Computed values

crystal & symmetry & functional & remark & E$_f$ [eV atom⁻¹] & observed \\
\hline
GeSiO$_4$ & P2$_1$ & LDA & doubtful: it includes the strain energy of another functional's geometry & -2.4 & - \\
Rb$_7$CrAs$_4$ & Pmn2$_1$ & PBE & - & -0.3 & - \\
alpha-Sr3P2O8 & R-3m & PBEsol & - & -3.0 & formation enthalpy -987.3 kcal/mol (298 K) \\
TiNbAl$_6$ & P4/mmm & PET-OMat-S (machine-learned potential) & - & -0.4 & - \\
ScGe$_2$GaTe$_5$ & P3m1 & PET-OMat-S (machine-learned potential) & doubtful: it includes the strain energy of another functional's geometry & -0.4 & - \\
Cd$_4$Zn$_2$SeS$_5$ & P3m1 & MACE-MPA-0+D3(BJ) (machine-learned potential) & - & -0.7 & - \\
ZnCd$_2$ & I4/mcm & PET-OMAD-S (machine-learned potential) & - & 0.0 & - \\
Ba$_2$ZnTeO$_6$ & Fm-3m & PBE & - & -2.0 & - \\